Q: What does LDA give for Hf2TiN3 [C2/m] (Immm order)?
A: The DOS within ~0.4 eV of EF is 0.381 states/eV per atom.

Task: estimate the PET-OMat-S (machine-learned potential) result for a sheet of ordered InSe₀.₅S₀.₅.
Answer: lowest optical-branch frequency at the BZ center (negative for an imaginary mode) 33.04 cm^-1

Task: estimate the PBEsol result for ordered In₀.₅Ga₁.₅O₃ [Cm, no. 8] (biaxially strained by +1% in the (010) plane).
Answer: E_strained − E_unstrained 1.254 meV per atom and direction-averaged in-plane stress σip (positive for tension) 2.076 GPa

Task: estimate the SevenNet-0 (machine-learned potential) result for AlGaMn₄P₄ [C2/m, no. 12] (remark: doubtful: it relaxed to a cell whose proportions differ from the given one's by over 8%).
Answer: Hill shear modulus 63.69 GPa and Young's modulus (Voigt–Reuss–Hill average) 175.5 GPa

Task: estimate the MACE-MPA-0 (machine-learned potential) result for AlHf₃C₂ MAX phase.
Answer: formation energy per atom -0.85 eV atom⁻¹

Task: estimate the r2SCAN+rVV10 result for Cr2PSb [P-6m2] (on the lattice of Cr2PAs).
Answer: DOS within ~0.2 eV of EF 0.571 states/eV per atom, mean Fermi velocity ⟨vF⟩ 4.037 10⁵ m/s, spin polarization around the Fermi energy 12.33 % and largest local magnetic moment (spin contribution) 2.564 μB

Q: What does PBE+D3 give for Ge3Si3N8 [R3] (-3.6% uniaxial strain along [0001], other dimensions held)?
A: The conduction-band effective mass is 0.44 m_e.

Q: What does WC give for SnC₃O₈ [C2, no. 5] (remark: doubtful: it includes the strain energy of another functional's geometry)?
A: The formation energy per atom is -1.08 eV atom⁻¹.